{"compound": "glassy InGaZnO₄", "system": "O atom (bonded to 2 In, 1 Ga and 1 Zn; 3.96 Å from the defect) at interstitial H (charge +1; as a hydroxyl; nearest metals Ga at 2.4 Å, In at 2.5 Å, In at 2.7 Å, In at 2.9 Å and In at 3.0 Å)", "method": "HSE06 on r2SCAN geometries", "remark": "such values missed their lab check; a learned potential made the glass", "¹⁷O quadrupolar coupling constant C_Q [MHz]": 1.93}